r2SCAN run on Pb₃CdSe₄ (C2/m), -1.5% biaxial strain in the (010) plane (remark: doubtful) finished: mean electronic relative permittivity = 14.98, long-wavelength refractive index (mean over directions) = 3.871
HSE06 run on Mg₂Si (Fm-3m), -1.5% biaxial strain in the (110) plane finished: density = 2.050 g/cm³, mean distance to the nearest neighbour = 2.706 Å, shortest distance from Si to its first shell of neighbours = 2.706 Å, longest distance from Si to its first shell of neighbours = 2.739 Å, strain normal to the (110) plane = 0.618 %; vs experiment: unstrained Mg2Si (antifluorite, Fm-3m): density = 1.99 g/cm³